Calculated properties

optB88-vdW//rev-vdW-DF2 run on reaction Ta(N(CH3)2)* → Ta(CH3NCH2)* + H* on Si-terminated TaSi2(10-12) (remark: this method puts whole depositions too far uphill) finished: reaction energy relative to isolated adsorbed species, without coadsorbate interactions = 0.15 eV
scalar-relativistic r2SCAN run on isolated neutral S–Cu diatomic system, for the lowest-energy unrestricted determinant found finished: ⟨S²⟩ value at R = 0.2 Å = 0.75, ⟨S²⟩ value at R = 0.25 Å = 0.75, ⟨S²⟩ value at R = 0.3 Å = 3.76, ⟨S²⟩ value at R = 0.35 Å = 0.76, ⟨S²⟩ value at R = 0.4 Å = 0.76, ⟨S²⟩ value at R = 0.45 Å = 0.76
rev-vdW-DF2 run on splitting of COOH* into CO* + OH* on the mixed cobalt/silicon-terminated CoSi(100) surface (remark: not checked against measurements) finished: reaction energy relative to isolated adsorbed species, without coadsorbate interactions = -1.15 eV
scalar-relativistic r2SCAN run on isolated neutral Cu–Mo diatomic system, lowest electronic state found, head-on collision, vs. center-of-mass energy (remark: not checked against measurements) finished: minimum approach distance at an energy of 1000 eV = 0.605 Å, minimum approach distance at an energy of 3000 eV = 0.4283 Å